compound  space group  case  method  result
ordered Sn$_{0.5}$Ge$_{0.5}$O$_{2}$(0 0 1) surface  #14  slab thickness = 9.8 Å  RPBE  ionization energy 7.2 eV
BaSrNb6O12  R3m  -  PBEsol  energy of formation -2.3 eV/atom